Simulation summary

Ba4Ti3O10 (No. 64) by r²SCAN+rVV10 => density 5.65 g/cm³, energy above competing phases 21 meV/atom, cohesive energy 6.48 eV/atom